Simulation summary

r2SCAN meta-GGA run on TiNi2Ga/diamond(111) finished: interface energy per unit area = 3.04 J/m²
r2SCAN+rVV10 run on monoclinic HfO2(10-1) on tetragonal TiAl(101) (remark: this method missed its lab check) finished: film's out-of-plane static permittivity = 16.2
r2SCAN with HSE06 band edges run on Sc3Si on a-Al2O3 (remark: a learned potential made the glass; doubtful) finished: EF − Ev at the interface = 4.923 eV
r2SCAN+rVV10 with HSE06 band edges run on orthorhombic Sr3P4(010) with an orthorhombic PdSi(011) overlayer (remark: this method failed a lab check: a barrier's change between two metals on one substrate) finished: Ec − EF at the interface = 0.98 eV, EF − Ev at the interface = 0.53 eV
r2SCAN+rVV10 run on TaN(11-20) (P-6m2) on TiSi2(010) (Cmcm) finished: work of separation per unit area = 3.60 J/m², minimum interfacial distance = 1.81 Å, work function difference (TaN minus TiSi2) = 0.81 eV
HSE06 hybrid DFT run on SiO2/Si(001):P_Si, interface site, graded model, at a coverage of 1.69 × 10¹⁴ atoms cm⁻² (remark: energies inside the oxide are probably several eV too high; an idealized interface; this method failed its lab check) finished: E(Si site, interior of Si) − E(main interface site) = 0.16 eV, energy at the substitutional site in the second Si atomic layer relative to the main interface site = 0.00 eV, E(Si site, bulk SiO2) − E(main interface site) = 4.64 eV
r2SCAN+rVV10 run on β-W(100) on rock-salt CdO(100) finished: minimum interfacial distance = 1.95 Å, interfacial dipole energy = 1.50 eV
r2SCAN with hybrid band edges run on GaN/a-Al0.6Nd0.4O1.09N0.27 interface (remark: a learned potential made the glass; 4f levels left out) finished: valence-band edge of GaN above that of Al0.6Nd0.4O1.09N0.27 = -0.086 eV